the reaction MoO2Br2* → MoO2Br* + Br* on Mo(110) precovered with 23.2 B per nm², 1.12 nm² cell / r²SCAN+rVV10//rev-vdW-DF2 (remark: the same calculation in rev-vdW-DF2 missed its lab check on clean surfaces' barriers; the saddle has no imaginary mode on a rigid slab) / ETS relative to the gas-phase reactant: -2.03 eV / ΔΔE_TS (covered − clean, each vs. gas phase): 3.72 eV
Ir(CH₂CHCH₂)₃* → Ir(CH₂CHCH₂)₂(CH₂CCH₂)* + H* on Ir(111) precovered with 1.9 CH₂CHCH₂/nm², simulation cell of 1.61 nm² in the surface plane / r²SCAN+rVV10//rev-vdW-DF2 (remark: the same calculation in rev-vdW-DF2 missed its lab check on clean surfaces' barriers; any barrier to entering the layer is left out) / ETS relative to the gas-phase reactant: -1.10 eV
reaction CH₃OH* → CH₃O* + H* on Ru(0001) precovered with 1.3 hfac per nm², 1.59 nm² cell, hfac: hexafluoroacetylacetonate / rev-vdW-DF2 (remark: this method missed its lab check on clean surfaces' barriers; the barrier may be too high, as the path starts above the reactants' lowest state; any barrier to entering the layer is left out) / ETS relative to the gas-phase reactant: -0.03 eV
RhF₆* → RhF₅* + F* on Rh(111) precovered with 7.9 CO/nm², simulation cell of 1.01 nm² in the surface plane / optB88-vdW//rev-vdW-DF2 (remark: the same calculation in rev-vdW-DF2 missed its lab check on clean surfaces' barriers; any barrier to entering the layer is left out) / ETS relative to the gas-phase reactant: -2.81 eV
CuI* → Cu* + I* on θ-CuAl₂(001) (Al-terminated) with 21.9 Cu/nm² preadsorbed, simulation cell of 1.46 nm² in the surface plane / r²SCAN+rVV10//rev-vdW-DF2 (remark: the same calculation in rev-vdW-DF2 missed its lab check on clean surfaces' barriers; the layer has a lower arrangement that the search missed; the barrier may be far too high, as the path may not begin at the reactant's lowest pose; the surface itself rearranges; counts from the reactant's rearranged layer; the top may be too high, as its layer is in a higher form than the reactant's; the layer is metastable; the top lies below the separated reactants or products) / ETS relative to the gas-phase reactant: -3.84 eV / ΔΔE_TS (covered − clean, each vs. gas phase): -0.45 eV